Calculated properties

## Ge(100)-(2×1), with one F on each dimer atom, etch step (*Ge)GeF3 + HCl(g) → *GeH + GeClF3(g) (HCl breaking the last Ge-Ge back bond; once the site has reacted with 2 F2), 1.28 nm² cell
r²SCAN+rVV10 results
remark: this method missed its lab check on barriers; other bonds change too
barrier height ΔE‡ above the adsorbed pre-reaction complex: 1.59 eV
TS energy relative to isolated reactants: 1.18 eV

## (0001)-oriented α-quartz (SiO2) with 9.7 × 10¹⁴ geminal surface hydroxyls per cm², etch step (*O)2SiF(OH) + HF(g) + H2O(g) → (*O)2SiF2 + H2O(g) + H2O(g) (HF replacing OH, with H2O as the proton's relay), simulation box with 1.44 nm² in-plane area
HSE06-D3(BJ)//r²SCAN+rVV10 with a ωB97M-V cluster correction results
remark: r2SCAN+rVV10 missed its lab check on barriers
barrier height ΔE‡ above the adsorbed pre-reaction complex: 0.97 eV
TS energy relative to isolated reactants: 0.00 eV
backward activation energy Ea,b (adsorbed products as reference): 0.95 eV
largest forward energy span between any two states of the reaction profile, including desorption: 1.08 eV